Computed values

* polar orthorhombic HfO2 (space group Pca2_1) with 3.12% of the cations replaced by Si and 3.12% by Ce, fully relaxed, one Hf30SiCeO64 SQS, uniform switching through the tetragonal P4_2/nmc structure: r2SCAN+rVV10 (remark: this method missed its lab check; the tetragonal structure is distorted; real films switch at far lower fields) intrinsic coercive field from the path's steepest slope (forward) 13.1 MV/cm, intrinsic coercive field from the path's steepest slope (backward) 12.4 MV/cm
* polar orthorhombic (Pca21) HfO2 with Y on 6.25% of the cation sites and W on 3.12% of the cation sites, stress-free, one quasi-random Hf29Y2WO64 cell, uniform polarization reversal with the polar and spacer layers swapping roles: LDA (remark: the same calculation in r2SCAN+rVV10 missed its lab check; another path to the same state is lower; real films switch at far lower fields) intrinsic coercive field from the path's steepest slope (forward) 18.0 MV/cm, intrinsic coercive field from the path's steepest slope (backward) 19.2 MV/cm